{"compound": "TiSnSi₈C₁₀", "space_group": "No. 160", "method": "GFN1-xTB (tight binding)", "c44 [GPa]": 79.97, "highest Γ-point phonon frequency of the simulation cell [cm^-1]": 879.5, "isotropic Poisson ratio (VRH)": 0.263, "polycrystalline P-wave velocity [km s⁻¹]": 9.605, "v_t (polycrystal) [km s⁻¹]": 5.444, "Debye temperature from elastic constants [K]": 799.0}
{"compound": "magnesium aluminum boride MgAl₃B₈", "space_group": "No. 191", "method": "PET-MAD-S 1.6 (machine-learned potential)", "c44 [GPa]": 56.42, "isotropic Poisson ratio (VRH)": 0.212}
{"compound": "Li₂Zn₂PAs", "space_group": "No. 160", "method": "PET-OMat-S (machine-learned potential)", "c44 [GPa]": 48.07, "isotropic Poisson ratio (VRH)": 0.171, "polycrystalline P-wave velocity [km s⁻¹]": 5.513, "v_t (polycrystal) [km s⁻¹]": 3.475, "Debye temperature from elastic constants [K]": 444.5}
{"compound": "Mn-Co-Pt compound MnCo₆Pt", "space_group": "No. 123", "method": "PET-OMat-S (machine-learned potential)", "c44 [GPa]": 121.0, "isotropic Poisson ratio (VRH)": 0.091}
{"compound": "magnesium gallium aluminum oxide Mg₂GaAl₃O₈", "space_group": "No. 166", "method": "SevenNet-0 (machine-learned potential)", "c44 [GPa]": 69.73, "highest Γ-point phonon frequency of the simulation cell [cm^-1]": 711.7}
{"compound": "Cd₂Zn₂TeSe₃", "space_group": "No. 160", "method": "MACE-MPA-0+D3(BJ) (machine-learned potential)", "c44 [GPa]": 11.68, "highest Γ-point phonon frequency of the simulation cell [cm^-1]": 218.7, "isotropic Poisson ratio (VRH)": 0.363, "polycrystalline P-wave velocity [km s⁻¹]": 3.482, "v_t (polycrystal) [km s⁻¹]": 1.615, "Debye temperature from elastic constants [K]": 180.2}
{"compound": "GeSi₁₃", "space_group": "No. 160", "method": "SevenNet-0 (machine-learned potential)", "c44 [GPa]": 43.95}
{"compound": "indium aluminum sulfide InAlS₃", "space_group": "No. 161", "method": "PET-OMat-S (machine-learned potential)", "c44 [GPa]": 29.01, "isotropic Poisson ratio (VRH)": 0.310, "polycrystalline P-wave velocity [km s⁻¹]": 5.629, "v_t (polycrystal) [km s⁻¹]": 2.954, "Debye temperature from elastic constants [K]": 362.7}
{"compound": "Ti-Cr-Fe-Ni compound Ti₄CrFe₂Ni", "space_group": "No. 160", "method": "PET-OMat-S (machine-learned potential)", "c44 [GPa]": 79.05, "isotropic Poisson ratio (VRH)": 0.324, "polycrystalline P-wave velocity [km s⁻¹]": 6.277, "v_t (polycrystal) [km s⁻¹]": 3.200, "Debye temperature from elastic constants [K]": 451.7}
{"compound": "indium aluminum oxide InAlO₃", "space_group": "No. 161", "method": "MACE-MPA-0+D3(BJ) (machine-learned potential)", "c44 [GPa]": 91.21, "highest Γ-point phonon frequency of the simulation cell [cm^-1]": 673.0, "isotropic Poisson ratio (VRH)": 0.267, "polycrystalline P-wave velocity [km s⁻¹]": 7.022, "v_t (polycrystal) [km s⁻¹]": 3.959, "Debye temperature from elastic constants [K]": 602.2}
{"compound": "gallium vanadium selenide GaVSe₄", "space_group": "No. 82", "method": "PET-MAD-S 1.6 (machine-learned potential)", "c44 [GPa]": 16.76, "isotropic Poisson ratio (VRH)": 0.225}
{"compound": "Ga₂AlAsSb₂", "space_group": "No. 156", "method": "PET-OMat-S (machine-learned potential)", "c44 [GPa]": 27.08, "isotropic Poisson ratio (VRH)": 0.247, "Vickers hardness H_V from an empirical formula [GPa]": 4.506, "polycrystalline P-wave velocity [km s⁻¹]": 4.307, "v_t (polycrystal) [km s⁻¹]": 2.497, "Debye temperature from elastic constants [K]": 271.6}
{"compound": "Cs₂SBr₃I₃", "space_group": "No. 160", "method": "SevenNet-l3i5+D3(BJ) (machine-learned potential)", "c44 [GPa]": 2.64, "highest Γ-point phonon frequency of the simulation cell [cm^-1]": 230.9}
{"compound": "Ga₂AlN₂As", "space_group": "No. 156", "method": "PET-OMat-S (machine-learned potential)", "c44 [GPa]": 46.06, "isotropic Poisson ratio (VRH)": 0.301, "Vickers hardness H_V from an empirical formula [GPa]": 7.544}
{"compound": "Zr-Ti-Ta compound ZrTiTa₁₂", "space_group": "No. 148", "method": "EAM (force field)", "c44 [GPa]": 55.70, "highest Γ-point phonon frequency of the simulation cell [cm^-1]": 277.4, "energy of mixing ΔE_mix (reference states: TiTa₆ and ZrTa₆, both in space group R3̄) [meV per atom]": -7.652}
{"compound": "wurtzite AlP", "space_group": "No. 186", "method": "PET-OMat-S (machine-learned potential)", "c44 [GPa]": 39.20}
{"compound": "BaPbMoWO₈", "space_group": "No. 82", "method": "PET-OMAD-S (machine-learned potential)", "c44 [GPa]": 23.31, "highest Γ-point phonon frequency of the simulation cell [cm^-1]": 902.8, "energy of mixing ΔE_mix (reference states: Pb₂MoWO₈ and Ba₂MoWO₈, both in space group I4̄) [meV per atom]": 5.963, "isotropic Poisson ratio (VRH)": 0.351, "polycrystalline P-wave velocity [km s⁻¹]": 3.743, "v_t (polycrystal) [km s⁻¹]": 1.791}
{"compound": "MoPBr", "space_group": "P63mc", "method": "PET-MAD-S 1.6+D3(BJ) (machine-learned potential)", "c44 [GPa]": 13.18, "isotropic Poisson ratio (VRH)": 0.248}
{"compound": "Ti-Rh-Co-Al compound TiRhCoAl", "space_group": "No. 99", "method": "PET-OMat-S (machine-learned potential)", "c44 [GPa]": 85.13, "isotropic Poisson ratio (VRH)": 0.325, "polycrystalline P-wave velocity [km s⁻¹]": 5.995, "v_t (polycrystal) [km s⁻¹]": 3.054, "Debye temperature from elastic constants [K]": 428.3}
{"compound": "Ta3MoGe4Si4", "space_group": "I4mm", "method": "MACE-MPA-0 (machine-learned potential)", "c44 [GPa]": 109.2, "highest Γ-point phonon frequency of the simulation cell [cm^-1]": 284.8, "energy of mixing ΔE_mix (reference states: TaGeSi and MoGeSi, both in space group I4mm) [meV per atom]": 10.67}
{"compound": "scandium indium oxide ScIn₃O₆", "space_group": "No. 155", "method": "MACE-MPA-0 (machine-learned potential)", "c44 [GPa]": 63.14, "highest Γ-point phonon frequency of the simulation cell [cm^-1]": 604.4, "isotropic Poisson ratio (VRH)": 0.319, "polycrystalline P-wave velocity [km s⁻¹]": 6.248, "v_t (polycrystal) [km s⁻¹]": 3.222, "Debye temperature from elastic constants [K]": 457.4}
{"compound": "indium aluminum oxide InAl₃O₆", "space_group": "No. 146", "method": "SevenNet-l3i5 (machine-learned potential)", "c44 [GPa]": 94.54, "isotropic Poisson ratio (VRH)": 0.277, "polycrystalline P-wave velocity [km s⁻¹]": 8.294, "v_t (polycrystal) [km s⁻¹]": 4.606, "Debye temperature from elastic constants [K]": 715.3}
{"compound": "niobium vanadium nitride NbVN₂", "space_group": "No. 156", "method": "PET-OMat-S (machine-learned potential)", "c44 [GPa]": 29.46}
{"compound": "TiNi3Al2", "space_group": "P-3m1", "method": "MEAM (force field)", "c44 [GPa]": 47.15}
{"compound": "CaCd3Si", "space_group": "P4/nmm", "method": "PET-MAD-S 1.6 (machine-learned potential)", "c44 [GPa]": 15.28}
{"compound": "manganese palladium silicide MnPdSi", "space_group": "No. 189", "method": "MACE-MPA-0 (machine-learned potential)", "c44 [GPa]": 86.01, "highest Γ-point phonon frequency of the simulation cell [cm^-1]": 338.7, "isotropic Poisson ratio (VRH)": 0.311, "polycrystalline P-wave velocity [km s⁻¹]": 5.273, "v_t (polycrystal) [km s⁻¹]": 2.760, "Debye temperature from elastic constants [K]": 381.4}
{"compound": "BaCd₂SbBi", "space_group": "No. 156", "method": "SevenNet-l3i5 (machine-learned potential)", "c44 [GPa]": 6.29}
{"compound": "mercury zinc selenide HgZnSe₂", "space_group": "No. 156", "method": "SevenNet-l3i5 (machine-learned potential)", "c44 [GPa]": 14.05, "isotropic Poisson ratio (VRH)": 0.349, "polycrystalline P-wave velocity [km s⁻¹]": 3.246, "v_t (polycrystal) [km s⁻¹]": 1.561, "Debye temperature from elastic constants [K]": 173.9}
{"compound": "indium aluminum gallium oxide InAl₂GaO₆", "space_group": "No. 146", "method": "SevenNet-l3i5 (machine-learned potential)", "c44 [GPa]": 82.64, "highest Γ-point phonon frequency of the simulation cell [cm^-1]": 670.2, "energy of mixing ΔE_mix (reference states: InAl₃O₆ and InGa₃O₆, both in space group R3) [meV per atom]": 10.05, "isotropic Poisson ratio (VRH)": 0.297, "polycrystalline P-wave velocity [km s⁻¹]": 7.614, "v_t (polycrystal) [km s⁻¹]": 4.088}
{"compound": "Y₃ScIn₄Al₄N₁₂", "space_group": "No. 156", "method": "SevenNet-0+D3(BJ) (machine-learned potential)", "c44 [GPa]": 86.65, "highest Γ-point phonon frequency of the simulation cell [cm^-1]": 609.5, "energy of mixing ΔE_mix (reference states: ScInAlN₃ and YInAlN₃, both in space group P3m1) [meV per atom]": 5.628, "isotropic Poisson ratio (VRH)": 0.319, "polycrystalline P-wave velocity [km s⁻¹]": 6.646, "v_t (polycrystal) [km s⁻¹]": 3.426}
{"compound": "magnesium cadmium zinc oxide MgCdZnO₃", "space_group": "No. 156", "method": "MACE-MPA-0 (machine-learned potential)", "c44 [GPa]": 23.08}
{"compound": "alpha-GaF₃", "method": "GGA-PBE", "c44 [GPa]": 58.90, "isotropic Poisson ratio (VRH)": 0.076, "polycrystalline P-wave velocity [km s⁻¹]": 4.705, "v_t (polycrystal) [km s⁻¹]": 3.187, "Debye temperature from elastic constants [K]": 445.7}